- BaSr2Ge3O9 (P-1): r2SCAN hole mass (along [110]) 1.4 m_e, hole mass (at 19° from [1−11]) 24 m_e, hole mass (at 14° from [10−1]) 43 m_e
- PuB2O6 (C2): r²SCAN+rVV10 hole mass (along b) 1.8 m_e, hole mass (at 25° from [101]) 21 m_e
- SrIn2S4 (Cccm): r²SCAN+rVV10 hole mass (along b) 0.69 m_e, hole mass (along c) 1.4 m_e, hole mass (along a) 1.6 m_e
- Li2FeO3 (C2): r²SCAN+U hole mass (along b) 4.2 m_e, hole mass (along a) 6.8 m_e
- UHSeI (R3m): r²SCAN+rVV10 hole mass (in the ab plane) 5.0 m_e
- Mg3Ga2Se6 (R3): r²SCAN+rVV10 hole mass (in the ab plane) 4.3 m_e, hole mass (along c) 0.66 m_e
- CsLuFeO3 (Cmcm): r²SCAN+U hole mass (along c) 1.6 m_e, hole mass (along a) 2.2 m_e
- SmHoY2N4 (P2/m): r2SCAN hole mass (along b) 0.47 m_e, hole mass (along [101]) 0.50 m_e, hole mass (along [10−1]) 0.54 m_e
- In2ZrI4Cl2 (C2/m): r²SCAN+rVV10 hole mass (along b) 1.2 m_e, hole mass (at 12° from the normal to the ab plane) 1.3 m_e, hole mass (at 12° from a) 2.4 m_e
- Cs2LaTbS4 (P2/m): r²SCAN+rVV10 hole mass (at 5° from a) 0.84 m_e, hole mass (along b) 1.1 m_e, hole mass (at 5° from the normal to the ab plane) 3.6 m_e
- ordered Sn0.5Ge0.5S (Pmc21): r²SCAN+rVV10 hole mass (along a) 0.35 m_e, hole mass (along b) 0.57 m_e, hole mass (along c) 1.0 m_e
- Na3Cr3SnS8 (R-3m): r2SCAN hole mass (in the ab plane) 2.4 m_e, hole mass (along c) 8.3 m_e
- Ag3PaCl8 (C222): r²SCAN+rVV10 hole mass (along b) 1.1 m_e, hole mass (along a) 2.2 m_e, hole mass (along c) 2.3 m_e
- Ba2GaWO6 (R-3m): r²SCAN+U hole mass (in the ab plane) 6.9 m_e, hole mass (along c) 2.3 m_e
- AgMn(IO3)3 (P-1): r²SCAN+rVV10 hole mass (at 3° from c) 14 m_e
- K2PbUSe4 (P2/m): r²SCAN+rVV10 hole mass (along b) 0.72 m_e
- MgNiCo5O12 (P1): r²SCAN+U+rVV10 hole mass (at 7° from b) 3.5 m_e, hole mass (at 12° from the normal to the bc plane) 5.5 m_e
- PbSnV2O8 (C2/m): r2SCAN hole mass (at 2° from c) 0.66 m_e, hole mass (at 2° from the normal to the bc plane) 12 m_e, hole mass (along b) 44 m_e
- MgV2O4 (C2/c): r²SCAN+U hole mass (at 6° from the normal to the bc plane) 4.0 m_e, hole mass (at 6° from c) 5.8 m_e, hole mass (along b) 6.4 m_e
- Rb2GdTmS4 (P-3m1): r²SCAN+rVV10 hole mass (in the ab plane) 0.76 m_e
- Al2AsS4 (P4/nnc): r2SCAN hole mass (in the ab plane) 2.6 m_e, hole mass (along c) 3.7 m_e
- RbAgBe2F6 (C2/c): r2SCAN hole mass (along b) 8.0 m_e, hole mass (along a) 8.1 m_e
- Na2Mg3F8 (C2/m): r2SCAN hole mass (along b) 4.5 m_e, hole mass (at 9° from the normal to the bc plane) 32 m_e
- 1,4-dichlorobenzene (C6H4Cl2) (P21/c): r²SCAN+rVV10 hole mass (at 23° from [101]) 3.4 m_e, hole mass (along b) 8.9 m_e, hole mass (at 29° from a) 16 m_e